Ga4As2O9 in P-4n2 | r2SCAN | formation energy per atom: -1.76 eV atom⁻¹
Sr2CaF6 in I4/mmm | r2SCAN | formation energy per atom: -4.23 eV atom⁻¹
KTiO(OH)3 in R3 | HSE06 | formation energy per atom: -1.88 eV atom⁻¹
TiWC2 in No. 166 | r2SCAN | formation energy per atom: -0.54 eV atom⁻¹
Ca5Ge2Se2S5 in P21/m | r2SCAN | formation energy per atom: -1.79 eV atom⁻¹
La2Pt2O7 in No. 227 | PBEsol | formation energy per atom: -1.99 eV atom⁻¹
GaHfV2N2 in No. 194 | r2SCAN | formation energy per atom: -1.18 eV atom⁻¹
Cs2Sn2W3O12 in No. 198 | r2SCAN | formation energy per atom: -2.13 eV atom⁻¹